First-principles data

With PBEsol, we obtain for AgCo in R-3m a density of 10.10 g/cm^3, an average nearest-neighbor distance of 2.673 angstrom, a lattice parameter a of 2.673 angstrom and a mean bond length between the Co site and its 12 nearest neighbours of 2.687 angstrom. With PBEsol, we obtain for WS3 in Pm-3m (at 4 GPa) a density of 4.826 g/cm^3, an average nearest-neighbor distance of 2.292 angstrom and a shortest W nearest-neighbor distance of 2.292 angstrom. Calculations on LuFe6Ge3Si3 in P-6m2 (spins alternating (0001) planes) with PBEsol yield a density of 8.155 g/cm^3 and an average nearest-neighbor distance of 2.431 angstrom. With r²SCAN, we obtain for ordered AlP₀.₅As₀.₅ in P3m1 a density of 3.060 g/cm^3, an average nearest-neighbor distance of 2.398 angstrom, a lattice parameter a of 3.943 angstrom, a unit-cell parameter c of 19.32 angstrom and a mean bond length between the Al site and its 4 nearest neighbours of 2.415 angstrom. With rev-vdW-DF2, we obtain for Hf₂Si₄C₃Ge₃ in P3m1 a density of 6.165 g/cm^3, an average nearest-neighbor distance of 2.110 angstrom, a lattice parameter a of 3.352 angstrom, a unit-cell parameter c of 20.02 angstrom and a mean first-shell distance at the Hf site of 2.083 angstrom. Calculations on TiMoSi4 in F222 with PBE yield a density of 5.111 g/cm^3, an average nearest-neighbor distance of 2.517 angstrom, a lattice parameter a of 4.691 angstrom, a length of lattice vector b of 8.288 angstrom, a unit-cell parameter c of 8.561 angstrom and a mean bond length between the Mo site and its 10 nearest neighbours of 2.669 angstrom. With PBE, we obtain for BaAu₄P₂ in R-3m a density of 10.90 g/cm^3, an average nearest-neighbor distance of 2.674 angstrom, a lattice parameter a of 4.510 angstrom, a unit-cell parameter c of 25.62 angstrom and a mean bond length between the P site and its 4 nearest neighbours of 2.587 angstrom. Calculations on Nb₃Mo₃RhAl in Pmm2 with LDA yield a density of 9.295 g/cm^3, an average nearest-neighbor distance of 2.559 angstrom, a lattice parameter a of 4.997 angstrom, a length of lattice vector b of 5.019 angstrom, a unit-cell parameter c of 4.961 angstrom and a mean bond length between the Rh site and its 12 nearest neighbours of 2.790 angstrom.